DFT results

## In<sub>2</sub>Ga<sub>2</sub>SSe<sub>3</sub> (Cm, no. 8)
HSE06+D3 results
theoretical band gap: 1.59 eV

## Sb<sub>2</sub>STe<sub>2</sub> (C2/m, no. 12)
r2SCAN+D3(BJ) results
a-axis lattice constant: 7.195 Å
lattice parameter b: 4.148 Å
c lattice constant: 10.27 Å
mass density: 5.915 g/cm3
avg. NN distance r<sub>NN</sub>: 2.931 Å
average distance between Te and its 3 nearest neighbours: 2.962 Å

## In<sub>4</sub>C<sub>2</sub>SSe (I-4, no. 82)
GGA-PBEsol results
V/N: 21.0 Å^3/atom

## Sn<sub>4</sub>Cd<sub>2</sub>SeTe<sub>5</sub> (P3m1, no. 156)
LDA results
remark: doubtful: it includes the strain energy of another functional's geometry
formation energy from the elements: -0.30 eV/atom